Computed values

ωB97M-V//ωB97X-D3(BJ) predicts that the ligand redistribution Ta(CH3O)2(CH3)3(g) + Al(CH3)3(g) → Ta(CH3O)(CH3)4(g) + Al(CH3O)(CH3)2(g) (remark: not checked against measurements) has an enthalpy change of the reaction at 298 K of 56.5 kJ/mol, a ΔGr at 1 bar and 100 °C of 53.1 kJ/mol, a ΔGr at 1 bar and 200 °C of 51.3 kJ/mol, a ΔGr at 1 bar and 300 °C of 49.3 kJ/mol and a ΔGr at 1 bar and 400 °C of 47.2 kJ/mol.

PBE0-D3(BJ)//ωB97X-D3(BJ) predicts that the ligand-exchange reaction SiH2Br2 + SiH4 → SiH3Br + SiH3Br in the gas phase (remark: not checked against measurements) has an enthalpy change of the reaction at 298 K of 3.8 kJ/mol.